| formula | symmetry | system | theory | remark | result |
|---|---|---|---|---|---|
| non-crystalline In–Ga–Zn oxide with [In]:[Ga]:[Zn] = 1:3:6 | - | O atom (bonded to 3 Ga and 1 Zn; 2.90 Å from the defect) at an O vacancy (charge +2; the missing O was bonded to 1 Ga and 3 Zn; nearest metals Zn at 1.9 Å, Zn at 2.4 Å, Ga at 2.8 Å, Zn at 3.0 Å and Zn at 3.1 Å) | r2SCAN meta-GGA | such values missed their lab check; a learned potential made the glass | electric quadrupole coupling constant C_Q of the O-17 nucleus 1.95 MHz; electric field gradient asymmetry parameter 0.70 |
| hexafluoroacetylacetone (enol) adsorbed on chlorinated rutile TiO2(110), with 2.6 terminal Cl and 2.6 bridging Cl per nm² | - | adsorbed as the whole molecule, 0.87 per square nanometre | rev-vdW-DF2//r²SCAN+rVV10 | not checked against measurements; depends on the slab's thickness | E_ads (negative for stable adsorption) -0.89 eV |
| GaN | - | interstitial Mo atom, lowest-energy configuration for each charge state | DD-r²SCAN | not checked against measurements | trace of the relaxation volume tensor for q = +2, EF at the VBM 17.7 Å^3; defect relaxation volume in charge state +2 at EF = E_CBM 29.7 Å^3; rate of change of the formation energy with equibiaxial tensile strain in (001), charge +2, Fermi level at the top of the valence band -448 meV/%; dE_f/dε for uniaxial stress ∥ [100] (ε > 0 in tension, q = +2, EF = E_VBM, min. over orientations) -195 meV/%; upper limit over orientations of the formation energy vs. tensile strain slope, uniaxial stress along [100], charge +2, Fermi energy at the valence band edge -128 meV/% |
| ML SnSe (structure type: SnS) | - | uniaxial strain ε = -2% (zigzag), other in-plane axis fixed, optimized from a polar initial guess | DFT-LDA | not checked against measurements; it has no polar well | VBM relative to the vacuum level above -4.110 eV; CB edge position vs. top vacuum level -3.696 eV |
| InGaZnO4 | P2/m, #10 | Ag atom occupying a Ga lattice site, Ga and Zn ordered in rows, charge 0, atom: O with 1 Ga at 1.95 Å, 1 Ag at 2.02 Å and 2 Zn at 2.06 Å, 2.0 Å from the defect | r2SCAN meta-GGA | - | O Bader charge q (ground state) -1.11 e; change in O Bader charge relative to the perfect crystal 0.19 e |
| Lu5Pb3 | P63/mcm, #193 | crystal structure from r2SCAN | HSE06 hybrid DFT | - | vF (Fermi-surface average) 3.40 ×10⁵ m/s |
| N dopant at the O site of amorphous In-Zn-O with cation ratio In:Zn = 1:3 | - | O site originally coordinated by three Zn (1.93, 1.96, 2.19 Å) and one In (2.17 Å) | HSE06 hybrid DFT | a learned potential made the glass; not checked against measurements, and a related check on crystals missed; one site in one model | (-1/+1) charge transition level above the VBM 1.65 eV |
| H interstitial in amorphous In2O3 | - | 180-atom cell, configuration 4 | HSE06 (relaxed in HSE06) | a learned potential made the glass; not checked against measurements; the RPA puts such levels lower in energy | energy below the CB edge at which the formation energies of the most stable +1 site and the most stable -1 site cross (hydride only for charge -1) -1.14 eV; E_CBM − ε(+1/-1), each charge state in its own ground-state site -0.82 eV |
| β-Ga2O3 | C2/m | N on O's site, threefold (two tetrahedral Ga neighbors) O site, charge +1, N relaxed off the site | r2SCAN meta-GGA | - | on-site spring constant k_min of nitrogen in the most compliant direction 17.3 eV/Å²; on-site IFC of N (intermediate axis) 21.4 eV/Å²; largest eigenvalue of the on-site force-constant matrix of N 21.5 eV/Å² |
| MgHg2 | I4/mmm, #139 | crystal structure from r2SCAN | r²SCAN + SOC | - | G/A (ballistic) across (001) 0.431 ×10¹⁵ S/m²; G/A (ballistic) across (100) 0.557 ×10¹⁵ S/m²; G/A (ballistic) across (110) 0.574 ×10¹⁵ S/m²; G/A (ballistic) across (101) 0.550 ×10¹⁵ S/m²; G/A (ballistic) across (111) 0.573 ×10¹⁵ S/m² |
| gaseous RhH2Cl(PF3)2 | - | - | ωB97X-D3(BJ) | - | net dipole moment 3.42 D |
| proton dissociation step [AlCl(H2O)5]^2+ <=> [AlCl(OH)(H2O)4]^+ + H^+ in water | - | - | PBE0-D3(BJ)/SMD//B3LYP-D4 with no outer waters and a literature proton hydration energy | the same calculation in ωB97M-V/SMD missed its lab check; the method's mean absolute error on like measurements is 4.1 log units | acid dissociation constant (pKa) at 25 °C 0.9 |
| gas-phase reaction BHBr2 → BBr2 + H | - | - | ωB97M-V//PBE0-D3(BJ) | not checked against measurements | ΔH_298K of reaction 439.0 kJ/mol |
| the gas-phase reaction Ru(chd)(CO)2 + Si(OOH)(OSiH3)3 → RuH(OOSi(OSiH3)3)(chd)(CO)2 | - | second reactant: a molecular model of a hydroperoxide; surface modeled: silica; chd: 1,3-cyclohexadiene | ωB97X-D3(BJ) | a species has a lower, rearranged form | r(H···O) in the product (cleaved bond) 2.46 Å; H–O Mayer bond order in the product (broken bond) 0.00; d(Ru–H) of the new bond in the product 1.56 Å; Mayer bond order of the new Ru-H bond in the product 0.90; d(Ru–O) of the new bond in the product 2.08 Å; Mayer bond order of the new Ru-O bond in the product 0.41 |
| antipolar orthorhombic (Pbca) ZrO2 with Pb on 3.12% of the cation sites and compensating vacancies on 1.56% of the O sites | - | stress-free, one quasi-random Zr31PbO63 cell | r2SCAN meta-GGA | not checked against measurements | shortest pseudocubic lattice parameter 5.041 Å; pseudocubic lattice parameter bpc, with apc ≤ bpc ≤ cpc 5.120 Å; largest of the three pseudocubic cell lengths 5.285 Å |
| single N-for-O substitution in an amorphous oxide with cation composition In:Ga:Zn = 2:1:1 | - | where the host O had bonds of 1.84 Å to Ga, 1.86 Å to Zn and 2.14 Å to In | r2SCAN meta-GGA | a learned potential made the glass; not checked against measurements, and a related check on crystals missed; the RPA puts such levels lower in energy; one site in one model; includes a lasting rearrangement of the glass | (-1/+1) charge transition level below the CBM 0.46 eV |
| Al(CH3CH(CH2)CH3)3 adsorbed on Al-terminated θ-CuAl2(001) precovered with 1.6 CH3CH(CH2)CH3 per nm² | - | A = 1.83 nm² | rev-vdW-DF2 | this method missed its lab check on clean surfaces; the layer rearranges into a lower form than its reference; an adsorbed state may be short-lived; it may split as it lands | adsorption energy (negative values indicate binding) -1.59 eV |
| 4H-SiC | P63mc | B on Si's site, on the hexagonal site of Si, net spin 1 μB at charge 0 and 0 μB at charge -1 | HSE06 hybrid DFT | such energies were too low in their lab check | Eem^vert (e⁻ capture, initial q = 0) 1.66 eV; vertical optical ionization energy, electron to the conduction band, initial charge state -1 3.07 eV; vertical emission energy for recombination of a valence band hole with the defect in charge state -1 0.07 eV; vertical photoionisation energy for hole release from charge state 0 1.48 eV |
| B1-phase GaN with Er occupying 41.7% of cation sites | - | zero pressure, one Ga28Er20N48 SQS | r2SCAN meta-GGA | not checked against measurements | a-axis lattice constant 4.599 Å |
| gas-phase reaction BMe2(nPr) → BHMe2 + propene | - | - | ωB97M-V | this method missed its lab check | enthalpy of activation at 298 K (one step) 130.8 kJ/mol; ΔG^‡ for one step at 298 K, 1 bar 139 kJ/mol; ΔG^‡ for one step at 500 K, 1 bar 143 kJ/mol; ΔG^‡ for one step at 700 K, 1 bar 147 kJ/mol; ΔS‡ (298 K, 1 bar), one step -28 J/(mol K) |
| Hf2Si2O5N2 (amorphous) | - | reaction Hf-O + H2O → Hf-OH + H-O of one molecule with one Hf-O bond, at one 2.36 Å bond picked as typical, with the attacked Hf bonded to 6 O and 1 N, and the leaving O to 3 Hf at angles of 91° and 124° to the bond, with the molecule beside it, before it reacts | r²SCAN+rVV10 | a learned potential made the glass | partial charge of the attacked hafnium from Bader analysis 2.61 e; partial charge (Bader) on the leaving O -1.29 e; Bader charge of the molecule-derived O -1.29 e; net Bader charge on the transferring H 0.62 e |
| the reaction Ti(N(CH3)2)2(NH2)(Cp)* → Ti(N(CH3)2)2(Cp)* + NH2* on N/Ti-terminated TiN(100) | - | - | optB88-vdW//rev-vdW-DF2 | this method puts whole depositions too far uphill | ΔE_rxn (species adsorbed separately) 0.02 eV |
| amorphous Si3N4 with 4.3 NH2 and 4.3 NH per nm² | - | tetrakis(dimethylamido)hafnium adsorbed on a full inhibitor layer of 1,2,4-triazole (bound by triazole + NH2* → C2H2N3* + NH3; 3.4 per nm²), less one molecule per cell,, 1.16 nm² cell | transition-state theory on ωB97M-V//r²SCAN+rVV10 | not checked against measurements; one patch of a glass that a learned potential made; the slab has a lower form; with estimated vibrations | Arrhenius activation energy of molecular desorption at 250 °C 1.51 eV; log10(k_des/s⁻¹) for molecular desorption at 150 °C 4.4; log10(k_des/s⁻¹) for molecular desorption at 250 °C 7.9; log10(k_des/s⁻¹) for molecular desorption at 350 °C 10.2 |
| HfF4(100) | - | reaction Hf* + 4 F* + 2 SiH4(g) → Hf vacancy + HfH2F2(g) + 2 SiH3F(g) at a top Hf atom (originally bonded to 6 F), 1.52 nm² cell | r²SCAN+rVV10 | this method missed its lab check on which materials etch | overall ΔE per removed atom 5.84 eV |
| aqueous reaction of H3PO4 with Si(NH2)F2–NH2 (a molecular model of silicon nitride) to cleave the Si–N linkage | - | microsolvated by 3 extra waters, 1 mol/L etchant, associative route, not the most favorable path found | ωB97M-V/SMD//B3LYP-D4 | this method missed its lab check; ωB97M-V's Si-N barriers are far below those from measured etch rates | Gibbs free energy barrier at 25 °C (largest rise from the reactants or any preceding minimum) 54.6 kJ/mol |
| otherwise hydrogen-terminated Si(110) surface | - | reaction SiF4(g) → SiF3* + F* (dissociative adsorption) at two bonded surface atoms (bare Si and bare Si), simulation cell of area 1.25 nm² | transition-state theory on r²SCAN+rVV10 | this method missed its lab check on barriers | log10 of the gas-surface reaction rate per available site (s⁻¹) at a reactant partial pressure of 1 Torr and 400 °C -0.1; log10 of the gas-surface reaction rate per available site (s⁻¹) at a reactant partial pressure of 1 Torr and 600 °C 0.4; log10 of the gas-surface reaction rate per available site (s⁻¹) at a reactant partial pressure of 1 Torr and 800 °C 0.8; log10 of the gas-surface reaction rate per available site (s⁻¹) at a reactant partial pressure of 1 Torr and 1000 °C 1.1; log_10 k(400 °C) for barrier crossing by the adsorbed reactant (k in s⁻¹) 8.1; log_10 k(600 °C) for barrier crossing by the adsorbed reactant (k in s⁻¹) 8.9 |
| SiO2 on Si(001) under 1.5% biaxial tension | - | Si dangling bond (backed by three Si, a model of the Pb1 centre) near the interface, in the silicon, 1.1 Å away from interface 1 | HSE06 hybrid DFT | one site in one model; shallow levels aren't counted | stable charge state at the Si VBM 1 e; stable charge state with the Fermi level at the conduction band minimum of Si 0.00 e |
| monoclinic HfO2 | P21/c, #14 | Al atom occupying a Hf lattice site next to an O vacancy, O site (3 × Hf, 2.04–2.14 Å), q = +1 | r2SCAN meta-GGA | - | atoms-in-molecules (AIM) charge of one oxygen atom 4.9 Å from the defect's center -1.34 e; atoms-in-molecules (AIM) charge of one oxygen atom 5.0 Å from the defect's center -1.33 e; atoms-in-molecules (AIM) charge of one oxygen atom 5.2 Å from the defect's center -1.32 e; atoms-in-molecules (AIM) charge of one hafnium atom 5.8 Å from the defect's center 2.66 e |
| S substituting for Ti at the (011) twin boundary in C54 TiSi2 | - | one solute atom per 1.13 nm², with a the shortest axis and c the longest | r2SCAN meta-GGA | not checked against measurements; the fracture surfaces are metastable | Rice-Wang strengthening energy per solute atom (positive = strengthening, negative = embrittling), solute in its most stable site on either fracture surface -3.51 eV; change in the Griffith work of interfacial separation due to the solute (most stable site on either fracture surface) -0.50 J/m²; free-surface segregation energy ΔE_seg^FS in TiSi2, relative to the solute on a substitutional bulk site, for the most stable site on either fracture surface (negative = segregation favored) -4.18 eV |
| Cl adatom on freestanding monolayer 1T-PtSe2 | - | - | dielectric-dependent range-separated hybrid r²SCAN | - | most stable charge state for EF at midgap 0.00 e; most positive thermodynamically stable charge 1 e; lower end of the range of stable charges -1 e |
| RuAl | Pm-3m, #221 | Si atom occupying an Al lattice site | r2SCAN meta-GGA | not checked against measurements | heat of solution of silicon (references: bulk Si and bulk Al) -0.40 eV |
| adsorbate-free Cu(100) surface | - | ordered monolayer of the thiol C12H26S (R-SH → RS* + ½ H2, R = dodecyl), Γ = 3.94 molecules nm⁻², 1/cell | rev-vdW-DF2 | not checked against measurements | work function of the unfunctionalized surface 4.82 eV |